First-principles data

rhombohedral IrAlF₆ [R3̄] was studied in vdW-DF2, where its shear modulus (Hill average) equals 39.37 GPa, its Young's modulus (Hill average) equals 95.10 GPa, its elastic constant C11 equals 97.55 GPa, its elastic constant C12 equals 7.62 GPa and its elastic constant C13 equals 46.25 GPa.